r2SCAN+rVV10 gives the ligand transfer F* + SiHCl(CH3)2 → H* + SiFCl(CH3)2, which hands H to a top Zr atom (originally bonded to 5 F and 3 O) on F-covered monoclinic ZrO2(-111), 18.0 F atoms/nm² (cell area 1.33 nm²) (remark: the product has a lower form; the starting site has a lower form; the surface is metastable, as it has a lower form) a length of the newly formed H-Zr bond in the product of 1.83 Å.